{"compound": "As1 Au1 Cu1", "space_group": "P4/nmm", "method": "PET-OMat-S (machine-learned potential)", "formation energy [eV/atom]": 0.15}
{"compound": "Cd1 Mg2 O4 Zn1", "space_group": "P4/mmm", "system": "biaxially strained by -1.5% in the (100) plane", "method": "WC", "energy relative to the unstrained cell [meV/atom]": 4.302, "mean in-plane stress, positive in tension [GPa]": -4.350}
{"compound": "Co3 Ni2 Si10", "space_group": "Immm", "system": "biaxially strained by -1.5% in the (001) plane", "method": "GGA-PBEsol", "remark": "doubtful", "energy relative to the unstrained cell [meV/atom]": 6.580}
{"compound": "Mo1 Te4 W1", "system": "isolated sheet", "method": "MS2", "theoretical smallest direct gap [eV]": 1.204}
{"compound": "Mo1 O6 W1", "space_group": "P4/mmm", "method": "PET-OMAD-S (machine-learned potential)", "shear modulus (Hill average) [GPa]": 119.4, "Young's modulus (Hill average) [GPa]": 304.1, "elastic constant C11 [GPa]": 377.6, "elastic constant C12 [GPa]": 250.0, "elastic constant C13 [GPa]": 43.51, "elastic constant C33 [GPa]": 586.5}
{"compound": "Ag1 Cs2 F6 Y1", "space_group": "Fm-3m", "system": "biaxially strained by +1.5% in the (110) plane", "method": "GGA-PBE", "theoretical smallest direct gap [eV]": 3.556}
{"compound": "InGa3Al3As7", "space_group": "Cm", "method": "GGA-PBE", "remark": "doubtful: it includes the strain energy of another functional's geometry", "formation energy [eV/atom]": -0.38}
{"compound": "Hf4ZrC5", "space_group": "I4/mmm", "system": "+1.5% biaxial strain in the (001) plane", "method": "GGA-PBE", "volume [Å³/atom]": 13.0}